DFT results

Task: estimate the r2SCAN+U result for K4MnO4 (P-1).
Answer: bulk elastic modulus 41 GPa